Formula  System  Functional  Remark  E_IS relative to neutral DB + HCl(g) [eV]
Ga dangling bond back-bonded to three N atoms near the interface of SiO2 on the polar faces of Al0.25Ga0.75N  0.6 Å into the Al0.25Ga0.75N from interface 1, the metal face, (0001), of Al0.25Ga0.75N against SiO2, total charge 0, reaction: Ga• + HCl → Ga-Cl + H  HSE  one path at one site in one model; the released atom ends up bonded, not free; an end point may not be fully relaxed; may include a change elsewhere in the stack; the path dips below its start; not checked against measurements  0.63